Simulation summary

[DFT (r2SCAN)] Zn on Ni's site in amorphous Ni50Zr50, mean over sites (remark: not checked against measurements; a learned potential made the glass; only 1 site gave a value; sites were chosen for an easy hop of the host's atom): attractive interaction energy with a neighbouring Ni vacancy (negative if repulsive) = -0.01 eV, jump barrier into an adjacent nickel vacancy = 0.54 eV